The complex formed by N at a substitutional site and In at a substitutional site in diamond-cubic Ge in Fd-3m, no. 227 (experimental lattice constants, q = 0, C_3v point group) was studied in GGA-PBEsol, where its mean bond length d_N–Ge from the defect N to its 3 nearest Ge atoms (64-atom host supercell, 1×1×1 k-mesh) equals 2.061 angstrom.